DFT results

r2SCAN+rVV10 predicts that Tl₂Te₅O₁₃ [P1̄] has a volume of 14.9 Å³/atom. r2SCAN+rVV10 gives La3Ni6Zn5 [Immm] a volume of 16.6 Å³/atom.